## ordered Cs0.5K0.5HgSb in P-3m1, No. 164
r2SCAN+rVV10 results
5s-projected electron count per Sb site in the occupied bands: 1.8
normalized first moment of the occupied Sb 5s projected density of states about EF: -9.03 eV
5p-projected electron count per Sb site in the occupied bands: 4.4
normalized first moment of the occupied Sb 5p projected density of states about EF: -1.92 eV